According to r²SCAN+rVV10, the etch step (*NH)2(*O)SiF + H2O(g) → (*NH)2SiF(OH) + *OH (H2O breaking the Si-O back bond) on amorphous Si2N2O with 1.7 NH2, 3.4 OH and 3.4 NH per nm² (at the Si that starts bonded to F at 1.59, O at 1.64, N at 1.69 and N at 1.71 Å, whose 1.64 Å bond breaks, 1.18 nm² cell) (remark: its edge-sharing tetrahedra may be unusually reactive; one patch of a glass that a learned potential made; one site of one small amorphous model; the surface is metastable, as it has a lower form) has an interatomic distance between the newly bonded Si and O atoms in the product of 1.62 angstrom and an interatomic distance between the newly bonded O and H atoms in the product of 0.99 angstrom.
At the r²SCAN+rVV10 level, the etch step (*Si)2(*SiI)SiI + H2O(g) → (*Si)2SiI(OH) + *SiHI (H2O breaking the Si-Si dimer bond) on Si(100)-(2×1), with one I on each dimer atom (1.18 nm² cell) (remark: includes the strain of a crowded layer) shows an interatomic distance between the newly bonded Si and O atoms in the product of 1.65 angstrom and an interatomic distance between the newly bonded Si and H atoms in the product of 1.51 angstrom.
At the r²SCAN+rVV10 level, the reaction O-H* + SiH3(NiPr2) → O-SiH3* + HNiPr2 (first ligand exchange) on AlN(10-10), outermost Al atoms each bonded to one OH, outermost N atoms each bonded to one H (0.93 nm² slab cell) shows an interatomic distance of the newly created Si-O bond in the reaction product of 1.62 angstrom.
According to r²SCAN+rVV10, the reaction O-H* + SiH3Cl → O-SiH3* + HCl (first ligand exchange) on OH-terminated amorphous SiO2 (4.1 OH nm⁻²) (periodic cell with a 1.45 nm² cross section) (remark: one patch of a glass that a learned potential made) has a Si–O interatomic distance for the new bond in the product structure of 1.63 angstrom.